HSE06 gives In4AsN3 (Pm-3m) (remark: doubtful: the cell and its end members may not have kept one structure) an E_mix (ref. InN and InAs, both Fm-3m) of 451.1 meV per atom.